First-principles data

compound  case  functional  remark  result
perovskite cell of 8 SrTiO3 units with 1 of its strontium atoms replaced by lead  stress-free, space group R3  r2SCAN+rVV10  not checked against measurements  avg. bond distance for Sr 2.742 Å; d_min of Sr bonds 2.643 Å; effective co-ordination number of strontium 11.6; maximum deviation of strontium from its ideal crystallographic position 0.08 Å; avg. bond distance for Pb 2.755 Å; d_min of Pb bonds 2.653 Å
8-formula-unit SrZrO3 perovskite supercell with 1 Y substituted for Zr and 1 F for O  lowest-energy configuration found, zero stress, space group P1  r2SCAN+rVV10  not checked against measurements  avg. bond distance for Sr 2.652 Å; d_min of Sr bonds 2.462 Å; effective co-ordination number of strontium 7.4; maximum deviation of strontium from its ideal crystallographic position 0.24 Å; avg. bond distance for Zr 2.099 Å; d_min of Zr bonds 1.957 Å